Simulation summary

Calculations on CaTi₂O(PO₄)₂ in Pnma with r2SCAN+U shifted to the HSE06 gap yield a refractive index n_a at 589 nm of 1.81, a refractive index at 589 nm for light polarized along b of 1.80 and a refractive index n_c at 589 nm of 1.78. With r2SCAN+rVV10, we obtain for BaPbBr₄ in P4/mmm a V/N of 35.0 A^3/atom. Calculations on Ba₂Pt₆AlAs in R-3m with r²SCAN (remark: metallic, and in good metals electrons carry most of the heat) yield a B/G of 3.82, a longitudinal acoustic velocity of 3.60 km/s, a shear wave velocity of 1.59 km/s, a v_m of 1.79 km/s, a θ_Debye of 191 K and a glass limit of κ_lat of 0.48 W m-1 K-1. With r²SCAN, we obtain for Ca₆BiO₈ in Fm-3m a V_zz at the Ca nucleus of 1.32 ×10²¹ V/m², a η_Q(Ca) of 0.47, an absolute value of eQV_zz/h at the calcium nucleus of 1.31 MHz, a highest Ca NQR frequency of 0.273 MHz and a V_zz at the Bi nucleus of 0.00 ×10²¹ V/m². Calculations on KHgPuS3 in Cmcm with HSE06 yield a calculated smallest direct band-gap energy E_g,dir of 1.92 eV. With r²SCAN, we obtain for Ni₃Ge in Pmmn a hyperbolic bandwidth of 0.00 eV and an average interband dielectric loss factor ε″ over the 800–2500 nm band of 39. With r²SCAN, we obtain for KZn(HSO4)(SO4)·2H2O in P1 a mean net atomic charge of K from Bader analysis of 0.91 e, a mean net atomic charge of Zn from Bader analysis of 1.48 e, a mean net atomic charge of H from Bader analysis of 0.65 e, a mean net atomic charge of S from Bader analysis of 4.07 e and a mean net atomic charge of O from Bader analysis of -1.38 e. With r²SCAN, we obtain for La3Zn2Ge4 in C2/m a Fermi-level DOS projected onto La 5d orbitals (per eV per La atom) of 0.60, a Fermi-level DOS projected onto La 4f orbitals (per eV per La atom) of 0.062, a Fermi-level DOS projected onto Zn 3d orbitals (per eV per Zn atom) of 0.010, a Fermi-level DOS projected onto Ge 4s orbitals (per eV per Ge atom) of 0.018 and a Fermi-level DOS projected onto Ge 4p orbitals (per eV per Ge atom) of 0.17.